DFT results

Task: estimate the HSE06 result for the (131) surface of Cd5 O6 Zn1 (C2/m) (Cd5 O6 Zn1-terminated, with Cd5 O6 Zn1 beneath, from the bulk band edges).
Answer: ionization potential 5.5 eV

Q: What does HSE06 give for the (110) surface of Cu2 Mg1 Sn1 Te4 (I-4) (terminated by half a plane of Te, with Te and CuSn beneath, from the bulk band edges)?
A: The EA is 4.5 eV.

Task: estimate the r2SCAN result for a random solid solution of La<sub>1.792</sub>Lu<sub>0.208</sub>O<sub>3</sub> (Ia-3).
Answer: heat of formation -3.7 eV atom⁻¹

Task: estimate the r2SCAN+rVV10 result for a neutral O vacancy in MoO3 (Cmcm) (site 4c at 0 0.22 0.25, O-rich) (remark: Another defect let the crystal relax to a form that is 9 meV per atom lower, so the crystal is unstable at 0 K, and these numbers are for the undistorted form).
Answer: defect formation energy without geometry optimisation 3.79 eV and ΔM<sub>tot</sub> 0.0 Bohr magnetons

Q: What does HSE06 give for the (10-1) surface of La3AlCrS7 (P21) (ending in S over S and La, from the bulk band edges)?
A: The ionization potential is 5.4 eV.

Q: What does HSE06 give for the (110) surface of ordered Mg<sub>0.5</sub>Cd<sub>0.5</sub>Te (I-42d) (MgCdTe<sub>2</sub>-terminated, with MgCdTe<sub>2</sub> beneath, from the bulk band edges)?
A: The EA is 3.6 eV.

Task: estimate the r2SCAN result for the Sc-W pair (Sc<sub>Hf</sub>–W<sub>Hf</sub>) in baddeleyite-type hafnium oxide.
Answer: E<sub>bind</sub> (Sc<sub>Hf</sub><sup>-</sup> + W<sub>Hf</sub><sup>2+</sup> ⇌ (Sc<sub>Hf</sub>-W<sub>Hf</sub>)<sup>+</sup>, > 0 is attractive) 0.55 eV, E<sub>bind</sub> (Sc<sub>Hf</sub><sup>-</sup> + W<sub>Hf</sub><sup>+</sup> ⇌ (Sc<sub>Hf</sub>-W<sub>Hf</sub>)<sup>0</sup>, > 0 is attractive) 0.31 eV, E<sub>bind</sub> (Sc<sub>Hf</sub><sup>-</sup> + W<sub>Hf</sub><sup>0</sup> ⇌ (Sc<sub>Hf</sub>-W<sub>Hf</sub>)<sup>-</sup>, > 0 is attractive) 0.07 eV and E<sub>bind</sub> (Sc<sub>Hf</sub><sup>-</sup> + W<sub>Hf</sub><sup>-</sup> ⇌ (Sc<sub>Hf</sub>-W<sub>Hf</sub>)<sup>2-</sup>, > 0 is attractive) -0.13 eV

Task: estimate the r2SCAN result for the (100) surface plane of L21 PrAu2In (outermost layer PrIn, subsurface 2 Au).
Answer: vacuum work function 3.2 eV

Q: What does HSE06 give for the Nb self-interstitial in K4 Nb8 O34 P4 Si1 (P-4m2) (remark: By its imaginary polar vibration the perfect crystal would distort at 0 K, and these numbers are for the undistorted form)?
A: The (5+/4+) charge transition level above the VBM is 2.72 eV, the (5+/4+) charge transition level below the CBM is 0.76 eV, the (4+/3+) charge transition level above the VBM is 2.90 eV and the (4+/3+) charge transition level below the CBM is 0.58 eV.

Task: estimate the r2SCAN with HSE06 band edges result for N incorporated on the O sublattice in O22 Sn5 W8 (P6<sub>3</sub>/m) (Wyckoff 12i, x = 0.13, y = 0.72, z = 0.0, growth conditions giving the defect its lowest formation energy) (remark: further charges may be stable).
Answer: defect formation energy at mid-gap 1.36 eV

Q: What does r2SCAN give for the (110) surface of pyrochlore ytterbium pyrogermanate (terminated by half a plane of YbGe, with 2 O beneath)?
A: The occupied surface-state level above the bulk VBM is 0.62 eV and the scalar surface stress ½ Tr f (positive if tensile) is -0.8 N/m.

Task: estimate the HSE06 result for the (0001) surface of F2 O6 P2 Ti1 (P-3) (F-terminated, with P beneath, from the bulk band edges).
Answer: EA 4.7 eV

Q: What does r2SCAN+U give for the (010) surface of Cr1 O8 P2 Sb1 (P2<sub>1</sub>/m) (terminated by 2 O, with CrSbP<sub>2</sub>O<sub>4</sub> beneath)?
A: The outward relaxation of surface O atoms relative to the slab center is 0.00 angstrom.

Q: What does HSE06 give for the Cl vacancy in B1 Cl2 K1 O3 Zn2 (R32)?
A: The (+/0) charge transition level above the VBM is 4.07 eV, the (+/0) charge transition level below the CBM is 1.52 eV, the (0/−) charge transition level above the VBM is 4.65 eV and the (0/−) charge transition level below the CBM is 0.94 eV.

Task: estimate the HSE06 result for the (110) surface of ordered ZnTe<sub>0.125</sub>Se<sub>0.875</sub> (F-43m) (Zn<sub>4</sub>Se<sub>4</sub>-terminated, with Zn<sub>4</sub>TeSe<sub>3</sub> beneath, from the bulk band edges).
Answer: EA 3.9 eV

Task: estimate the r2SCAN+rVV10 result for the (010) surface of As1 Ca1 Sb1 Sr1 Zn1 (Cmc2<sub>1</sub>) (Sr-terminated, with As beneath).
Answer: outward relaxation of surface Sr atoms relative to the slab center -0.32 angstrom